When the band of the twist of CH2 bonded to two C (one mode per cell) at the reacting site after the step O-H* + O-Si(nPr)Cl2* → (O)2Si(nPr)Cl* + HCl (earlier: Si(nPr)Cl3 binds at O-H and loses Cl as HCl) on amorphous SiO2 with 4.1 OH per nm² (1.5 nm² cell) is calculated with r2SCAN+rVV10 (remark: not checked against measurements; one small patch, and a learned potential made the glass; the product may have lower forms), the infrared intensity (per cell, field normal to the surface) is 0.0 km/mol.